Simulation summary

When interstitial O near the a-HfO2/a-In2O3 interface (a-HfO2, 2.5 Å from interface 1, bonding 2 Hf + 1 O (charge +2) / 3 Hf (charge -2), EF = Ev of a-In2O3, vs. the O2 molecule) is calculated with HSE06 (remark: one site in one model; the defect moves or rebonds away from this site; not checked against measurements), the formation energy of the -1 charge state is 2.62 eV.

When Zr(CH3O)(MeCp)2 adsorbed on Al-terminated D023-ZrAl3(110) is calculated with RPBE//rev-vdW-DF2 (remark: the same calculation in rev-vdW-DF2 missed its lab check; some starts fell apart, so it may be short-lived), the E_f (vs. Zr(s), CH4(g), H2O(g), H2(g)) is 12.51 eV.

We ran optB86b-vdW on r2SCAN geometries on a neutral ruthenium vacancy defect (VRu) in Ru2Al3 (space group I4/mmm, No. 139) (remark: not checked against measurements) and found that its E_form vs. elemental bulk Ru is 2.38 eV.

We ran rev-vdW-DF2 on NH2NH on NH/Ru(10-15) at a precoverage of 8.9 NH/nm² (periodic surface cell of 1.35 square nanometres) (remark: this method missed its lab check on clean surfaces) and found that its ΔE_form (ref. NH3(g) and H2(g)) is 1.21 eV and its change in adsorbate binding energy from the clean surface (positive = weakened, negative = strengthened) is 1.27 eV.